- α-cristobalite SiO2(101) surface with 4.9 single silanol groups per nm², band of the skeletal bend at CH bonded to two C and Ru (mixed with the bend of CH bonded to two C and Ru; skeletal bend at Ru bonded to five C and two O; the higher in wavenumber of 2 such; one mode per cell) at the reacting site after the step O-H* + RuCp2 → O-Ru(C5H5)* + CpH, 1.6 nm² cell: rev-vdW-DF2 (remark: not checked against measurements; the product may have lower forms) IR intensity per cell with the field normal to the surface 1.5 km/mol
- Si(100)-(2×1), with one H on each dimer atom, band of the C-C stretch of CH3 bonded to C (mixed with the rock of CH3 bonded to N; rock of CH3 bonded to C; one mode per cell) at the reacting site after the step Si-H* + Hf(NEtMe)4 → Si-NEtMe* + HfH(NEtMe)3, 1.2 nm² cell: PBEsol (remark: not checked against measurements; the product may have lower forms; rough, from few k-points) in-plane IR intensity per cell (x + y) 33 km/mol
- β-Si3N4(0001) with 6.0 NH2 and 6.0 NH per nm², band of the Si-N stretch of NH2 bonded to Hf and Si (mixed with the motion of the slab's own bonds; 4 modes per cell) at the reacting site before the step N-HfCl3* + NH3 → N-HfCl2(NH2)* + HCl (earlier: HfCl4 binds at N-H and loses Cl as HCl), 1.5 nm² cell: rev-vdW-DF2 (remark: not checked against measurements) IR intensity per cell with the field normal to the surface 130 km/mol
- hydroxylated MgO(111), with 13.1 bridging OH per nm², band of the O-H stretch of hydrogen-bonded OH bonded to three Mg (2 modes per cell) at the reacting site after the step O-H* + MoO2Cl2 → O-MoO2Cl* + HCl, 0.9 nm² cell: rev-vdW-DF2 (remark: not checked against measurements; the product may have lower forms) IR intensity per cell with the field normal to the surface 46 km/mol